At the LAK on r²SCAN geometries level, a Zn atom (neighbours O at 1.90, 2.03, 2.04 and 2.05 Å; nearest metal Zn at 2.79 Å; 3.89 Å from the defect) at interstitial H (charge +1; as a hydroxyl; nearest metals Ga at 2.4 Å, Zn at 2.6 Å, Ga at 3.2 Å, Zn at 3.4 Å and Zn at 3.6 Å) in a-GaZnO (Ga:Zn = 1:1) (remark: such values missed their lab check; a learned potential made the glass; includes a lasting rearrangement of the glass; the sign means little, as η is near 1) shows an electric quadrupole interaction constant C_Q(⁶⁷Zn) of -25.0 MHz and a quadrupolar asymmetry parameter ηQ of 0.95.
At the PBEsol ΔSCF on HSE06 geometries level, an O atom (bonded to 3 Al at 1.77 to 1.85 Å; 3.2 Å from the defect's centre; 3.5 Å into the amorphous Al2O3 from the interface) at an O vacancy (charge +2; 1.2 Å into the amorphous Al2O3 from the interface) in a stack of bilayer of a-Al₂O₃ on top of a-InGa₃Zn₂O₈ (remark: atoms' shifts narrowly missed their lab check; one small model of the interface; includes a wider rearrangement of the stack; atoms move off their sites) shows an EB(O 1s, with defect) − EB(O 1s, same atom without defect) of 1.01 eV, an initial-state contribution to the O 1s core-level shift relative to the same atom without the defect of 0.95 eV and a final-state component of the O 1s CLS vs. the same atom in the defect-free cell of 0.06 eV.